First-principles data

r2SCAN+rVV10 run on SiO2(101) (α-cristobalite, 4.9 single silanols/nm²), band of the O-H stretch of hydrogen-bonded OH bonded to Si (the higher in wavenumber of 2 such; one mode per cell) at the reacting site after the step Hf-O-H* + GaMe3 → Hf-O-GaMe2* + CH4 (earlier: HfCl4 binds at O-H and loses Cl as HCl, then H2O replaces the grafted group's Cl with OH, releasing HCl (three times)), 1.6 nm² surface cell (remark: the product may have lower forms) finished: average length of the stretching bonds = 0.979 angstrom, bond-projected interatomic force constant in Cartesian coordinates = 41.4 eV/Å², H···O hydrogen bond distance = 1.87 angstrom